Calculated properties

formula	system	method	remark	trap energy ET − EV for the +1/-1 transition, with respect to the a-Al₂O₃ valence band [eV]
near-interfacial V_O defect with one H atom added, a-Al₂O₃ on a-SiO₂	2.6 Å into the amorphous Al2O3 from interface 1	TASK	one site in one model; includes a wider rearrangement of the stack; an unsure charge correction; the same calculation in HSE06 missed its lab check	4.30